DFT results

hydroxylated α-cristobalite SiO₂(101) (single silanols, 4.9 OH/nm²), reaction O-InEt2* + H2O → O-InEt(OH)* + C2H6 (co-reactant's ligand exchange; following O-H* + InEt3 → O-InEt2* + C2H6; the grafted In is bonded to one O and one OH of the surface), 1.63 nm² supercell by HSE06-D3(BJ)//r²SCAN+rVV10 (remark: r2SCAN+rVV10 missed its lab check on barriers) → transition-state energy above the adsorbed reactants 1.17 eV, energy of the activated complex with the isolated reactants taken as zero 0.41 eV, backward activation energy from the adsorbed product complex 1.07 eV
hydroxylated α-Al2O3(0001), with 15.3 bridging OH per nm², reaction O-H* + (O)2AlMe* → (O)3Al* + CH4 (later ligand exchange; following O-H* + AlMe3 → O-AlMe2* + CH4 and then O-H* + O-AlMe2* → (O)2AlMe* + CH4; the grafted Al is bonded to two O and one OH of the surface), 1.37 nm² cell by ωB97M-V//r²SCAN+rVV10 (remark: r2SCAN+rVV10 missed its lab check on barriers) → forward activation energy 1.23 eV, backward barrier from the adsorbed products 1.28 eV
Ge(001)-(2×1) with all other surface sites capped by H, reaction Si3H8(g) → SiH(SiH3)2* + H* (dissociative adsorption; SiH(SiH3)2 goes to the Ge atom and H to the Sn atom) at the two atoms of one dimer (bare Ge and bare Sn), 2.56 nm² surface cell by RPBE//r²SCAN+rVV10 (remark: r2SCAN+rVV10 missed its lab check on barriers; a lower path may exist) → transition-state energy relative to the adsorbed state 0.73 eV, ΔE‡ measured from the infinitely separated reactants 1.15 eV, reverse barrier 1.43 eV, overall energy barrier (largest rise from any state to a later one) 1.15 eV
uncovered Si(100)-p(2×2) with buckled surface dimers, reaction CoCp2 → Co(C5H5)* + C5H5* (dissociative adsorption), 1.18 nm² surface cell by HSE06-D3(BJ)//r²SCAN+rVV10 (remark: r2SCAN+rVV10 missed its lab check on barriers; a lower path may exist; its electronic state is in doubt; the saddle covers only part of the step) → transition-state energy relative to the adsorbed state 0.85 eV, ΔE‡ measured from the infinitely separated reactants -1.46 eV